Calculated properties

reaction Al(CH3CH(CH2)CH3)(EtCp)* → Al(EtCp)* + CH3CH(CH2)CH3* on Al-terminated RuAl(100) by RPBE//rev-vdW-DF2 -> activation barrier from the adsorbed reactant 0.46 eV
ordered Hf₀.₅Zr₀.₅O₂ in Pc, monoclinic, W-Ga pair (W_Hf–Ga_Hf), polar orthorhombic phase, Hf and Zr in alternate (001) planes, charge 0, spin 1/2, about C1 symmetry, nucleus: Hf with 7 O at 2.02 to 2.27 Å, 3.77 Å from the atom with the most spin by r2SCAN on HSE06 geometries -> net spin on the atom (in its Voronoi cell) 0.004 electrons
P_Si near the HfO₂/Si(001) interface, 0.4 Å into the Si from interface 1, the upper (001) face of Si against HfO2 by HISS (remark: one site in one model; shallow levels aren't counted; includes a wider rearrangement of the stack) -> stable charge with the Fermi level at the VBM of Si 1 e, stable charge with the Fermi level at the CBM of Si -1 e
amorphous Ga-Zn oxide (Ga:Zn = 1:1), O atom (bonded to 3 Ga; 3.61 Å from the defect) at interstitial H (charge -1; as H on metal; nearest metals Zn at 1.6 Å, Zn at 2.0 Å, Zn at 3.2 Å, Ga at 3.2 Å and Zn at 3.5 Å) by HSE06 on r2SCAN geometries (remark: such values missed their lab check; a learned potential made the glass; usually not the lowest form at this charge) -> quadrupole coupling C_Q of ¹⁷O 5.85 MHz
amorphous InZnO_x (In/Zn = 1/2), O atom (neighbours Zn at 1.96 Å (which has 4 O), In at 2.06 Å (5 O), Zn at 2.20 Å (4 O), In at 2.38 Å (6 O); 2.43 Å from the defect) at interstitial H (charge -1; as H on metal; nearest metals Zn at 1.7 Å, Zn at 2.0 Å, In at 2.0 Å, In at 2.8 Å and Zn at 3.3 Å) by r2SCAN ΔSCF (remark: not checked against measurements; a learned potential made the glass; it may ionize in a larger cell; usually not the lowest form at this charge; without the cell's charged background, about 0.2 eV higher per unit of positive charge) -> core-level O 1s binding-energy shift (relative to its element's mean in the defect-free film) -0.13 eV
GaP:Cd (F-43m, N_Cd = 3.9×10²⁰ cm⁻³, 1.56% of Ga sites), periodic array of neutral dopants, at the undoped r2SCAN lattice, no spin-orbit coupling by r2SCAN meta-GGA (remark: not checked against measurements) -> shift on doping of the lowest level into which the valence band edge splits -0.374 eV, spectral weight of the lowest level into which the valence band edge splits 11 %, shift on doping of the second-lowest level into which the valence band edge splits 0.089 eV, spectral weight of the second-lowest level into which the valence band edge splits 88 %
SiH₂CH₃* on Si-terminated IrSi(011) (b < a < c) at a preadsorbed Ir coverage of 19.1 nm⁻², 1.57 nm² cell by r2SCAN+rVV10//rev-vdW-DF2 (remark: the same calculation in rev-vdW-DF2 missed its lab check on clean surfaces; an adsorbed state may be short-lived) -> formation energy (against CH4(g), SiH4(g) and H2(g)) -1.39 eV, change in adsorption energy from the clean surface (positive if weaker) 0.19 eV
gaseous BMe2(OEt), name: ethoxydimethylborane by binary-encounter-Bethe (BEB) theory on Hartree-Fock orbitals with an ωB97M-V threshold (remark: this method missed its lab check) -> peak total electron-impact ionization cross section 14.3 Å²
magnesium oxide (MgO) in Fm3̄m, cubic, Cu incorporated on the Mg sublattice (Cu_Mg), charge +1, spin 1, about Oh symmetry, nucleus: Mg with 6 O at 2.07 to 2.21 Å, 4.24 Å from the atom with the most spin, mean of 6 alike by r2SCAN on HSE06 geometries -> quadrupole coupling eQVzz/h of ²⁵Mg 4.49 MHz, net spin on the atom (in its Voronoi cell) 0.006 electrons
Ti3SiC2 in P63/mmc, Ag migration by the vacancy mechanism, on Si's site, paired with a vacancy of Si by r2SCAN meta-GGA (remark: this method missed its lab check; diffusion in real samples may be far faster) -> activation energy of diffusion with equilibrium vacancies (against bulk Si) 2.71 eV
SiH₃SiH₂ adsorbed on a silicon-terminated Mo₃Si(110) slab precovered with 5.9 oxygen atoms per nm², 1.35 nm² cell by rev-vdW-DF2 (remark: this method missed its lab check on clean surfaces; the layer rearranges into a higher form than its reference, and a lower one may exist; an adsorbate has partly split) -> formation energy (against SiH4(g) and H2(g)) -1.65 eV, change in adsorption energy from the clean surface (positive if weaker) 0.29 eV
intermetallic IrAl in Pm3̄m, cubic, vacancy-mediated migration of Au, on Ir's site, paired with a vacancy of Ir by optB86b-vdW on r2SCAN geometries (remark: not checked against measurements) -> solute-vacancy binding energy (positive if they attract) 0.00 eV
gaseous SiH3(SiMe3), name: (trimethylsilyl)silane by binary-encounter-Bethe (BEB) theory on G0W0 levels//ωB97X-D3(BJ) (remark: this method missed its lab check) -> peak total electron-impact ionization cross section 18.0 Å²
wurtzite AlN in P6₃mc, hexagonal, Zr-O pair (Zr_Al–O_N), in its lowest form at each charge by DD-r2SCAN (remark: not checked against measurements) -> relaxation volume (charge -1, Fermi level at the valence band top) 13.5 Å³, relaxation volume (charge -1, Fermi level at the conduction band bottom) 6.5 Å³, slope of the formation energy with tensile biaxial strain in the (001) plane (charge -1, Fermi level at the valence band top) -381 meV/%, slope of the formation energy with tensile strain under uniaxial stress along [100] (charge -1, Fermi level at the valence band top, minimum over orientations) -140 meV/%, slope of the formation energy with tensile strain under uniaxial stress along [100] (charge -1, Fermi level at the valence band top, maximum over orientations) -133 meV/%
formation of the neutral complex [Ba(HPO₄)(H₂O)₇] from [Ba(H₂O)₉]²⁺ and HPO₄²⁻ with release of 2 H₂O in aqueous solution, ligand, in any protonation state: phosphate by ωB97M-V/SMD//B3LYP-D4 with no outer waters (remark: this method missed its lab check; the method's mean absolute error on like measurements is 9.3 log units) -> log10 of the binding constant at 25 °C 8.1, standard Gibbs energy of reaction at 25 °C -46.0 kJ/mol
amorphous In-Ga-Zn oxide (In:Ga:Zn = 4:2:3), Ga atom (bonded to 4 O; 3.26 Å from the defect) at an O vacancy with one H 2.8 Å away (charge -1; as H on metal; the missing O was bonded to 3 In; the metals nearest to the vacant site are In at 1.9 Å, In at 2.0 Å, In at 2.5 Å, In at 3.1 Å and In at 3.2 Å) by LAK on r2SCAN geometries (remark: such values missed their lab check; a learned potential made the glass; metals trap two of the electrons, and in HSE06 such forms are almost never as stable as charge +1) -> quadrupole coupling C_Q of ⁷¹Ga 9.0 MHz
TiN(111) covered by 2/3 ML O + 1/3 ML OH, both on the N sites that continue the bulk lattice, Hf atom (in C8H27HfN4; bonded to 4 N, and to O of the surface) of reacted Hf(NMe2)4 (turned into C8H27HfN4 (with H3 from the slab, on O)), coverage 0.62 per nm² by r2SCAN ΔSCF on r2SCAN+rVV10 geometries (remark: not checked against measurements; an idealized termination; other products may be lower; less sure for a transition metal in a compound) -> core-level Hf 4f7/2 binding-energy shift (relative to Hf bonded to 4 N in gaseous Hf(NMe2)4, after adding the adsorbate-free surface's work function) 0.35 eV, initial-state part of the Hf 4f7/2 shift (relative to Hf bonded to 4 N in gaseous Hf(NMe2)4, after adding the adsorbate-free surface's work function) 2.94 eV, final-state (screening) part of the Hf 4f7/2 shift (relative to Hf bonded to 4 N in gaseous Hf(NMe2)4, after adding the adsorbate-free surface's work function) -2.59 eV
amorphous phase of In-Ga-Zn-O with 1:3:6 cation stoichiometry, O atom (bonded to 1 Ga and 2 Zn; 3.22 Å from the defect) at interstitial H (charge +1; as a hydroxyl; nearest metals Ga at 2.5 Å, Zn at 2.6 Å, In at 3.0 Å, Zn at 3.0 Å and Zn at 3.1 Å) by HSE06 on r2SCAN geometries (remark: such values missed their lab check; a learned potential made the glass) -> quadrupole coupling C_Q of ¹⁷O -3.18 MHz
surface-fluorinated monoclinic HfO₂(001) bearing 7.6 bridging fluorine atoms per square nanometer, O atom (in C6H15O3Si; bonded to C and Si, and to Hf of the surface) of reacted Si(OEt)4 (split into C6H15O3Si (on Hf and O) and C2H5O (on Hf)), coverage 0.95 per nm² by r2SCAN on r2SCAN+rVV10 geometries (remark: one of several forms of this termination; the surface is metastable, as it has a lower form; other products may be lower) -> Bader charge of O (ground state) -1.37 e, Bader charge of O (with the core hole, counting its charge) -0.80 e, adsorbate's gain of Bader electrons with the core hole (which overstates the charge transfer) 0.15
amorphous InZnO_x (In/Zn = 1/5), Zn atom (bonded to 4 O; 3.60 Å from the defect) at an O vacancy holding two H (charge 0; as two H on metals; the missing O was bonded to 2 In and 2 Zn; nearest metals Zn at 1.9 Å, In at 2.2 Å, In at 2.5 Å, Zn at 2.7 Å and Zn at 3.6 Å) by HSE06 on r2SCAN geometries (remark: such values missed their lab check; a learned potential made the glass) -> quadrupole coupling C_Q of ⁶⁷Zn 13.6 MHz
product complex of the gas-phase ligand exchange Co(tmeda)Cl2 + Zn(C2H5)2 → Co(tmeda)(C2H5)Cl + Zn(C2H5)Cl, quartet; tmeda: tetramethylethylenediamine by r2SCAN-D4//ωB97X-D3(BJ) (remark: not checked against measurements) -> enthalpy at 298 K relative to the separated reactants -52.0 kJ/mol
Mg interface diffusion at the Cu(111) ∥ Ti(0001) CSL interface, matched at 4:3 surface cells, rotated by 30°, Ti strained by -0.6% and -0.6% by DFT (PBEsol) (remark: the same calculation in r2SCAN missed its lab check; an idealized interface) -> segregation energy from its most stable site in bulk Cu (negative if bound) -0.03 eV
beta-Ga₂O₃, N-Mg pair (N_O–Mg_Ga), charge +3, at a 6-fold site of Ga and a 3-fold site of O, C1 symmetry, local vibrational mode: the highest of 2 by r2SCAN meta-GGA (remark: its lab check passed, but had no case like this) -> isotope shift of the harmonic wavenumber (¹⁵N in place of ¹⁴N at the defect's N) -21.3 cm-1
otherwise saturated H/Si(001)-(2×1) surface, reaction CH3* + H* → CH4(g) (recombinative desorption) at facing atoms of two dimer rows (Si-CH3 and Ge-H), 2.36 nm² cell by transition-state theory on HSE06-D3(BJ)//r2SCAN+rVV10 (remark: r2SCAN+rVV10 missed its lab check on barriers) -> log10 of the rate constant of crossing the barrier in s⁻¹ (400 °C) -7.9, log10 of the rate constant of crossing the barrier in s⁻¹ (600 °C) -3.1, log10 of the rate constant of crossing the barrier in s⁻¹ (800 °C) -0.2, log10 of the rate constant of crossing the barrier in s⁻¹ (1000 °C) 1.9
zinc-blende ZnSe, As incorporated on the Se sublattice (As_Se), net spin 0 μB at charge +1 and 1 μB at charge 0 by DD-r2SCAN (remark: such values missed their lab check) -> vertical emission energy if radiative (electron capture at charge +1) 0.13 eV, vertical photoionization energy (hole release from charge +1) 2.67 eV
Sb at the Σ7 (21-30)[0001] symmetric tilt grain boundary in hcp Ru, substituting for Ru 2.3 Å from the boundary plane, one solute atom per 0.61 nm² by r2SCAN meta-GGA (remark: this method missed its lab check) -> segregation energy from a substitutional site in bulk Ru (negative if bound) -0.92 eV
P21/c HfO₂ with 12.5% of the cations replaced by Al and 6.25% by Mo, stress-free, one quasi-random Hf26Al4Mo2O64 cell by r2SCAN+rVV10 -> monoclinic angle 98.6 degrees, volume per cation site 33.58 Å³
shorted capacitor of polar (Pca21) Hf0.5Zr0.5O2 (001) on Ti-ended TiN(111) and under Al(111), 8 cation planes thick, ordered alloy, rock-salt TiN and fcc Al strained to fit the film, abrupt single-domain model, polarization counted from cubic fluorite, polarized away from the top interface, planes counted from the interface that the polarization points away from by r2SCAN+rVV10 (remark: not checked against measurements; the top electrode is strained by up to 6.9%; an electrode reconstructed; the film became distorted at an interface) -> mean cation Bader charge in cation plane 7 2.54 e, mean cation Bader charge in cation plane 8 1.97 e
β-Si₃N₄(0001) with NH₂ and NH coverages of 6.0 and 6.0 nm⁻², etch step (*N)2(*NH)SiH + HCl(g) → (*N)2(*NH)SiCl + H2(g) (HCl replacing H), 1.50 nm² cell by RPBE//r2SCAN+rVV10 (remark: not checked against measurements) -> reaction energy (from the separated reactants to the separated products) -0.65 eV, reaction energy (from the separated reactants to the adsorbed products, before desorption) -0.64 eV, desorption energy of the gaseous product 0.00 eV
surface reaction AlH(CH₃)₂_ad → Al(CH₃)₂_ad + H_ad on Al-terminated Al₃Ti(110) in the presence of 15.0 coadsorbed F per nm², 1.4 nm² cell by rev-vdW-DF2 (remark: this method puts whole depositions too far uphill; the surface itself rearranges; an adsorbed state may be short-lived; the layer has a lower arrangement that the search missed; may include a further rebuilding of the surface) -> reaction energy (each species adsorbed separately) -1.35 eV
t-phase ZrO₂ (P42/nmc) with 12.5% Y (cation-site basis) and 3.12% compensating O vacancies (O-site basis), clamped to the polar phase's (001) plane at +2% biaxial strain, in its own lowest orientation, one quasi-random Zr28Y4O62 cell by r2SCAN meta-GGA (remark: the same calculation in r2SCAN+rVV10 missed its lab check; a more distorted form of the stress-free polar phase is lower; the tetragonal cell is distorted, and is tetragonal only on average) -> energy relative to the polar Pca21 film -17.4 meV per formula unit
amorphous In-Ga-Zn oxide (In:Ga:Zn = 2:3:1), Ga atom (neighbours O at 1.86, 1.90, 1.91 and 1.99 Å; H at 1.63 Å; nearest metal Ga at 3.00 Å; 1.63 Å from the defect) at an O vacancy with one H 2.9 Å away (charge -1; as H on metal; the missing O was bonded to 2 In and 2 Ga; the metals nearest to the vacant site are Zn at 0.9 Å, In at 2.2 Å, In at 2.4 Å, Ga at 2.6 Å and Zn at 3.4 Å) by LAK ΔSCF on r2SCAN geometries (remark: not checked against measurements; a learned potential made the glass; metals trap two of the electrons, and in HSE06 such forms are almost never as stable as charge +1; without the cell's charged background, about 0.2 eV higher per unit of positive charge) -> core-level Ga 2p binding-energy shift (relative to its element's mean in the defect-free film) -0.35 eV